Computed values

Compound	Space group	Case	Method	Remark	Result	measured
RuTa3	P2_1/m	-	DFT-PBEsol	doubtful: it relaxed to a cell whose proportions differ from the given one's by over 8%	cell volume per atom 16.6 A^3/atom	-
Pt7Cu	Fm-3m	-	HSE12	-	theoretical energy gap 0.00 eV	-
delta-AuSn	-	(0001) biaxial strain, ε = +2%	DFT-r2SCAN	-	cell length a 4.448 Å; c-axis length 5.522 Å; density 11.08 g/cc; mean nearest-neighbour (NN) spacing 2.838 Å; min. Au–1NN distance 2.761 Å; maximum first-shell Au–neighbour separation r_max 2.916 Å	unstrained AuSn (NiAs (B8) type, P63/mmc): a = 4.323, c = 5.523 Å (powder, X-ray diffraction); unstrained AuSn (δ, P63/mmc): density = 11.7 g/cm³
Mg2CoZn3	R-3m	-	DFT-r2SCAN	-	cell length a 5.022 Å; c-axis length 12.22 Å; density 5.668 g/cc; mean nearest-neighbour (NN) spacing 2.624 Å; min. Co–1NN distance 2.500 Å; maximum first-shell Co–neighbour separation r_max 2.500 Å	-